Simulation summary

Q: What does HSE06 ΔSCF on r²SCAN+rVV10 geometries give for a surface Hf atom (bonded to 5 O and N, and to O of the adsorbate; 1.2 Å below the adsorbate-free surface's top heavy atom) beside reacted H2O (split into OH (on Hf) and H (on N)) on aminated monoclinic HfO2(001) with 3.8 × 10¹⁴ cm⁻² bridging NH2 and 3.8 × 10¹⁴ cm⁻² bridging OH (surface concentration Γ = 0.95 nm⁻²) (remark: its lab check passed, but had no case like this; the surface is metastable, as it has a lower form; other products may be lower; less sure for a transition metal in a compound)?
A: The XPS chemical shift of Hf 4f7/2 from the substrate component is -0.03 eV.